Simulation summary

Calculations on La2HgPbSi2 [Imm2, no. 44] (+1.5% uniaxial strain along [100]) with PBEsol yield a longest distance from Si to its first shell of neighbours of 2.638 Å and a mean transverse strain of -0.472 %.
Calculations on SiGeO4 [P2_1, no. 4] (+1.5% biaxial strain in the (001) plane) with PBE yield a longest distance from Si to its first shell of neighbours of 1.639 Å and a strain normal to the (001) plane of -0.691 %.
With PBE, we obtain for FeB-type TiSi a longest distance from Si to its first shell of neighbours of 2.769 Å.
Calculations on Pt2Pd3RuSi3 [Pm, no. 6] (-0.75% uniaxial strain along [100]) with r²SCAN yield a longest distance from Si to its first shell of neighbours of 2.618 Å and a mean transverse strain of 0.336 %.
With PBE, we obtain for SiGeC14 [Imm2, no. 44] (+1.5% biaxial strain in the (100) plane) a longest distance from Si to its first shell of neighbours of 1.824 Å and a strain normal to the (100) plane of -0.391 %.
With PBEsol, we obtain for NbTi3Si2Ge2 [Pmmm, no. 47] (+2.25% uniaxial strain along [010]) a longest distance from Si to its first shell of neighbours of 2.957 Å and a mean transverse strain of -0.452 %.
With PBEsol, we obtain for SnSiO4 [P2, no. 3] (-1.2% biaxial strain in the (100) plane) a longest distance from Si to its first shell of neighbours of 1.652 Å and a strain normal to the (100) plane of 0.825 %.
Calculations on β-Lu2Si2O7 (+1% biaxial strain in the (001) plane) with PBE yield a longest distance from Si to its first shell of neighbours of 1.650 Å and a strain normal to the (001) plane of -1.062 %.
With PBEsol, we obtain for GeSi3O8 [Cmmm] (+0.8% biaxial strain in the (001) plane) a longest distance from Si to its first shell of neighbours of 1.867 Å and a strain normal to the (001) plane of -0.420 %.
With PBE, we obtain for CoNi3Si8 [Cmmm, no. 65] (+2% uniaxial strain along [001]) a longest distance from Si to its first shell of neighbours of 2.712 Å and a mean transverse strain of -0.579 %.
Calculations on Al2GeSiO7 [Cm, no. 8] (-0.75% biaxial strain in the (001) plane) with PBEsol yield a longest distance from Si to its first shell of neighbours of 1.693 Å and a strain normal to the (001) plane of 0.587 %.
Calculations on Ge15Si [Pm, no. 6] (-1.5% uniaxial strain along [010]) with PBEsol yield a longest distance from Si to its first shell of neighbours of 2.430 Å and a mean transverse strain of 0.326 %.
Calculations on HfSi2O6 [C2, no. 5] (-0.8% biaxial strain in the (001) plane) with PBE yield a longest distance from Si to its first shell of neighbours of 1.640 Å and a strain normal to the (001) plane of 0.318 %.
Calculations on thortveitite-type In2Si2O7 (+1% biaxial strain in the (001) plane) with PBEsol yield a longest distance from Si to its first shell of neighbours of 1.647 Å and a strain normal to the (001) plane of -1.102 %.
Calculations on bridgmanite (MgSiO3) [Pnma, no. 62] (+1.5% uniaxial strain along [100]) with PBEsol yield a longest distance from Si to its first shell of neighbours of 1.806 Å and a mean transverse strain of -0.332 %.
Calculations on Pt2GeSi [Pmn2_1, no. 31] (at 20 GPa) with PBEsol yield a longest distance from Si to its first shell of neighbours of 2.521 Å and a change in volume of -8.406 %.
Calculations on GeSi5N8 [Pm] (+0.75% biaxial strain in the (001) plane) with PBE yield a longest distance from Si to its first shell of neighbours of 1.775 Å and a strain normal to the (001) plane of -0.526 %.
Calculations on SiGe [Pmma, no. 51] (+1% biaxial strain in the (001) plane) with PBE yield a longest distance from Si to its first shell of neighbours of 2.434 Å and a strain normal to the (001) plane of -0.703 %.
Calculations on Ru2CoNiSi8 [C2/m, no. 12] (+1% biaxial strain in the (001) plane) with PBE yield a longest distance from Si to its first shell of neighbours of 2.920 Å and a strain normal to the (001) plane of -1.046 %.
Calculations on TiIrSi [Pnma, no. 62] (+2.4% uniaxial strain along [010]) with PBEsol yield a longest distance from Si to its first shell of neighbours of 2.731 Å and a mean transverse strain of -0.747 %.
With PBE, we obtain for Ti2HfMoSi4 [Pmm2, no. 25] (at 6 GPa) a longest distance from Si to its first shell of neighbours of 2.962 Å and a change in volume of -4.932 %.
With r²SCAN, we obtain for H2Mg2SiO5 [Imm2, no. 44] a longest distance from Si to its first shell of neighbours of 1.643 Å.
Calculations on Si2CGe [Pmn2_1, no. 31] with PBEsol yield a longest distance from Si to its first shell of neighbours of 1.981 Å.
Calculations on B31 NiSi (+2.4% biaxial strain in the (100) plane) with PBE yield a longest distance from Si to its first shell of neighbours of 2.708 Å and a strain normal to the (100) plane of -1.704 %.
With PBE, we obtain for Pt2PdNiSi4 [Pm, no. 6] (+1.2% biaxial strain in the (100) plane) a longest distance from Si to its first shell of neighbours of 2.897 Å and a strain normal to the (100) plane of -0.920 %.
With r²SCAN, we obtain for Y2AlSi2 [Immm, no. 71] a longest distance from Si to its first shell of neighbours of 2.624 Å.
With PBEsol, we obtain for ZrTi3Si8 [C222, no. 21] (+2% uniaxial strain along [100]) a longest distance from Si to its first shell of neighbours of 3.325 Å and a mean transverse strain of -0.142 %.
Calculations on wurtzite-derived ZnSiN2 (+2.4% biaxial strain in the (010) plane) with r²SCAN yield a longest distance from Si to its first shell of neighbours of 1.769 Å and a strain normal to the (010) plane of -1.506 %.
Calculations on Ni4SiGe3 [Pm, no. 6] (-0.8% biaxial strain in the (100) plane) with r²SCAN yield a longest distance from Si to its first shell of neighbours of 2.415 Å and a strain normal to the (100) plane of 0.706 %.
Calculations on GeSi2O6 [C2, no. 5] (+0.75% biaxial strain in the (001) plane) with PBE yield a longest distance from Si to its first shell of neighbours of 1.637 Å and a strain normal to the (001) plane of -0.314 %.
Calculations on Ge3Si3N8 [Imm2, no. 44] with r²SCAN yield a longest distance from Si to its first shell of neighbours of 1.935 Å.
Calculations on Pt3CoSi4 [P2_1/m, no. 11] (+1% biaxial strain in the (010) plane) with PBEsol yield a longest distance from Si to its first shell of neighbours of 3.047 Å and a strain normal to the (010) plane of -1.144 %.